Simulation summary

Task: estimate the DFT (LDA) result for SnCdO2 (space group Aem2, No. 39) (remark: doubtful: it includes the strain energy of another functional's geometry).
Answer: E_f -1.1 eV/atom

Task: estimate the SevenNet-l3i5 (machine-learned potential) result for B6N5As (space group Cm, No. 8) (remark: doubtful: it includes the strain energy of another functional's geometry).
Answer: E_f -0.9 eV/atom

Q: What does DFT-r2SCAN give for magnesium scandium sulfide thiospinel (initial structure: Fd-3m)?
A: The E_f is -2.1 eV/atom.

Task: estimate the PET-OMat-S (machine-learned potential) result for BaAlSiH (space group P3m1, No. 156).
Answer: E_f -0.4 eV/atom